{"compound": "rubidium vanadium sulfide (Rb3VS4)", "space_group": "Pnma, no. 62", "method": "r2SCAN+rVV10", "C44 [GPa]": 8.5, "C55 [GPa]": 9.6, "C66 [GPa]": 8.6}